Zr3MoSi2Ge2 (Pmm2) | DFT (PBEsol) | density 6.835 g/cm3 | mean NN distance 2.660 Å | a-axis lattice constant 3.760 Å | lattice parameter b 7.552 Å | lattice parameter c 4.887 Å | average distance from the Zr site to its 12 nearest neighbors 2.961 Å